Simulation summary

| Crystal | Case | Theory | Remark | Result |
|---|---|---|---|---|
| bare TiN(100) | reaction Ru(tmm)(CO)3 → Ru(tmm)(CO)2* + CO* (Ru(tmm)(CO)3 = tricarbonyl(trimethylenemethane)ruthenium) at a full inhibitor layer of benzotriazole (bound by benzotriazole → C6H4N3* + ½ H2; 5.0 per nm²), 1.78 nm² cell | r2SCAN+rVV10 | not checked against measurements; a surface atom is drawn up, over an unknown barrier; from a constrained structure, not a true saddle; its electronic state is in doubt | ΔETS (vs. separated reactants) 5.61 eV; activation barrier from the adsorbed state 6.01 eV; ΔETS, inhibited minus uninhibited surface, each at its best site 6.38 eV |
| amorphous Al2O3 with 7.2 OH per nm² | reaction [C5H7O2]* + Mo(NtBu)2(NMe2)2 → NMe2* + [C5H7O2]Mo(NtBu)2(NMe2)* (Mo(NtBu)2(NMe2)2 = bis(tert-butylimido)bis(dimethylamido)molybdenum) at a full inhibitor layer of acetylacetone (enol) (bound by Hacac + OH* → C5H7O2* + H2O; 3.6 per nm²), less one molecule per cell,, 1.11 nm² cell | optB88-vdW//r2SCAN+rVV10 | not checked against measurements; a lower path may exist; one patch of a glass that a learned potential made; the slab has a lower form | ΔETS (vs. separated reactants) 1.27 eV |